DFT results

GGA-PBEsol predicts that ZrTa₂ (I4/mmm) (+3% axial strain along [001] at fixed cross-section) has a DOS near EF (about ±0.2 eV) of 1.271 states/eV per atom, a strain energy per atom of 11.25 meV/atom and a σ (uniaxial, tension positive) of 6.125 GPa.
GGA-PBEsol predicts that Cr2In (I4/mmm) has a DOS near EF (about ±0.2 eV) of 0.912 states/eV per atom, a mean Fermi velocity ⟨vF⟩ of 2.848 10⁵ m/s, a shear modulus (VRH average) of 89.33 GPa, a polycrystalline Young's modulus (Hill) of 229.4 GPa, an elastic constant C11 of 313.3 GPa and an elastic constant C12 of 114.8 GPa.
GGA-PBE gives YBaCuFeO5 (P4mm) a DOS near EF (about ±0.2 eV) of 0.229 states/eV per atom, a spin polarization P close to the Fermi level of -7.98 % and a highest spin magnetic moment among all atomic sites of 3.440 Bohr magnetons.
DFT-LDA gives Nb2CAs MAX phase (P63/mmc) (+0.75% biaxial strain in the (0001) plane) a DOS near EF (about ±0.2 eV) of 0.342 states/eV per atom.
GGA-PBEsol predicts that ZrPt₂NiSi₄ (Pm) has a DOS near EF (about ±0.2 eV) of 0.534 states/eV per atom.
SCAN predicts that IrPtAgAl (P4mm) has a DOS near EF (about ±0.2 eV) of 0.624 states/eV per atom and a mean Fermi velocity ⟨vF⟩ of 4.957 10⁵ m/s.
GGA-PBEsol predicts that alpha-iron has a DOS near EF (about ±0.2 eV) of 0.945 states/eV per atom, a mean Fermi velocity ⟨vF⟩ of 4.117 10⁵ m/s, a spin polarization P close to the Fermi level of 45.77 %, a shear modulus (VRH average) of 104.7 GPa, a polycrystalline Young's modulus (Hill) of 270.8 GPa and an elastic constant C11 of 318.2 GPa. Experimentally, it has a shear modulus of 81.6 GPa (293 K), a Young's modulus of 207 GPa (α, bcc, 298 K) and a C11 of 237 GPa (α, bcc, single crystal, 298 K).
GGA-PBE predicts that CuNi₃Sn₂Bi (Cm) (-2% strain applied along the [001] axis) has a DOS near EF (about ±0.2 eV) of 0.557 states/eV per atom, a strain energy per atom of 1.242 meV/atom and a σ (uniaxial, tension positive) of -1.305 GPa.